Formula; Symmetry; Functional; Volume [Å^3/atom]
Ti3SiO8; P3m1; HSE; 22.1